First-principles data

| Compound | Space group | System | Theory | Remark | Result |
|---|---|---|---|---|---|
| aqueous [Ir(OH)6]³⁻ | - | octahedral, singlet | ωB97M-V/SMD//B3LYP-D4 with no outer waters | - | Ir charge in Knizia's intrinsic atomic orbital scheme 1.27 e; average intrinsic atomic orbital (IAO) charge per OH ligand -0.71 e; maximum hydrogen IAO charge 0.349 e |
| Sn + Lu system (two neutral atoms in free space) | - | lowest state found, V(r)/(Z_1Z_2e²/4πε_0r) | scalar-relativistic r2SCAN | not checked against measurements | screening function at an interatomic distance of 0.4 Å 0.0619; screening function at an interatomic distance of 0.45 Å 0.0479; screening function at an interatomic distance of 0.5 Å 0.0376; screening function at an interatomic distance of 0.6 Å 0.0243; screening function at an interatomic distance of 0.7 Å 0.0162; screening function at an interatomic distance of 0.8 Å 0.0108 |
| amorphous Al$_2$O$_3$ with 7.2×10¹⁴ OH/cm² | - | reaction O-[C4H12NSi]* + Mo(NtBu)2(NMe2)2 → O-Mo(NtBu)2(NMe2)* + [C4H12NSi]NMe2 (Mo(NtBu)2(NMe2)2 = bis(tert-butylimido)bis(dimethylamido)molybdenum) at a full inhibitor layer of bis(dimethylamino)dimethylsilane (bound by SiMe2(NMe2)2 + H* → SiC4H12N* + C2H7N; 1.8 per nm²), 1.11 nm² of surface per supercell | optB88-vdW//r2SCAN+rVV10 | not checked against measurements; one patch of a glass that a learned potential made; the separated products may be too high; the slab has a lower form | ΔE, separated reactants → separated products 0.23 eV |
| GeF$_2$(OH)⁺ + OH + 2e⁻ channel in electron ionization of gas-phase GeF$_2$(OH)$_2$ | - | - | B2GP-PLYP-D3(BJ)//ωB97X-D3(BJ) | not checked against measurements | thermochemical onset at 0 K 13.63 eV |
| h-BN | - | C$_\text{B}$, at the measured lattice, charge +1, D3h symmetry, atom: the defect's C, with 3 N as neighbours | DFT-r2SCAN | - | Einstein frequency along the stiffest axis (all other atoms fixed) 1202 cm-1; second-highest vibrational wavenumber from the single-atom partial Hessian (all other atoms frozen) 1199 cm-1; lowest principal Einstein frequency of the atom with the rest of the lattice held fixed 688 cm-1 |
| diamond-cubic Ge | Fd-3m | C on Ge's site next to interstitial O, in its lowest form at each charge | DFT-r2SCAN | - | relaxation volume ΔV$_{rel}$ of the 0 charge state -14.0 Å³; min. slope of formation energy vs. (001) biaxial tensile strain across orientational variants of the defect, charge 0 64 meV/%; upper bound over defect orientations of the formation energy change per unit tensile biaxial strain in the (001) plane, defect charge 0 91 meV/%; strain derivative of the defect formation energy for uniaxial stress along [110] (tensile strain positive), charge state 0, minimum over defect orientations -7 meV/%; strain sensitivity of the defect formation energy under [110] uniaxial tensile stress, signed maximum over orientations (q = 0) 79 meV/% |
| Ir/Si/Ir sandwich with fcc (111) leads and an Si coverage of 6.9 atoms/nm² | - | layers listed bottom to top, parallel close-packed rows, the two electrodes aligned | PBEsol + spin-orbit coupling + Landauer transport | the same calculation in r2SCAN missed its lab check on sharp joins of pure metals; an idealized interface | RA product 0.679 fΩ m²; average probability of electron reflection 55.2 %; ballistic Landauer conductance per unit area 0.8118 ×10¹⁵ S/m² |
| orthorhombic Pca2_1 Hf$_{0.5}$Zr$_{0.5}$O$_2$ with Gd and Ti on 6.25% and 3.12% of the cation sites and compensating V_O on 1.56% of the O sites | - | mechanically free, single SQS configuration Zr$_{15}$Hf$_{14}$Gd$_2$TiO$_{63}$, uniform polarization flip, spacer layers turn polar and polar layers turn into spacers | r2SCAN+rVV10 | - | mean displacement of the anion sublattice relative to the cation sublattice 0.528 angstrom; path-averaged Z* per anion -1.96 e |
| surface reaction AlH$_2$Cl_ads → AlHCl_ads + H_ads on IrAl(110), Al/Ir termination | - | - | optB88-vdW//rev-vdW-DF2 | the same calculation in rev-vdW-DF2 missed its lab check; a bond is so stretched that an adsorbate may be little more than its pieces | E$_a$ from the adsorbed reactant 0.12 eV |
| tetragonal O$_3$SrTi | - | Cu$_\text{Ti}$, charge -2, spin 1/2, about C1 symmetry, nucleus: O with 1 Ti at 1.80 Å, 1 Cu at 2.07 Å and 4 Sr at 2.60 to 2.87 Å, 2.07 Å from the atom with the most spin | PBEsol on HSE06 geometries | some of the distortion may be the host's own | Fermi contact hyperfine coupling a$_{iso}$ of ¹⁷O -21.4 MHz; axial component of the ¹⁷O hyperfine tensor, (A∥ − A$_{iso}$)/2 -7.32 MHz; ¹⁷O nuclear quadrupole coupling e²Qq/h -0.92 MHz; Voronoi spin population of the atom 0.042 electrons |
| gaseous CF3O | - | name: trifluoromethoxy radical | ωB97X-D3(BJ) | - | lowest net atomic charge on F from Hirshfeld population analysis -0.08 e; maximum Hirshfeld partial charge among the F atoms -0.06 e; Hirshfeld charge on C 0.27 e; Hirshfeld charge on O -0.06 e; minimum stockholder (Hirshfeld) spin population at an individual F atom 0.01; maximum Hirshfeld net spin (α − β) at any one fluorine centre 0.06 |
| aqueous species Pd(OH)(H$_2$O)$_3$⁺ | - | four-coordinate square planar, total spin 0 | B3LYP-D4/C-PCM with no outer waters | - | highest harmonic vibrational frequency 3789 cm-1 |